Calculated properties

DFT (PBEsol) gives a (100)-oriented film of magnesium metagermanate (thickness: approx. 11 Å, indexing: ordered cell) a unit-cell edge length a of 2.949 Å, a unit cell dimension b of 6.462 Å, a nearest-neighbor distance averaged over all atoms of 1.866 Å and a thickness d from the bottommost to the topmost atom of 9.464 Å.